DFT results

With DFT (r2SCAN), we obtain for tetragonal Th₂Ag₂N₂TeSe in P4/nmm, no. 129 a shear modulus of 41 GPa and a Young modulus of 105 GPa.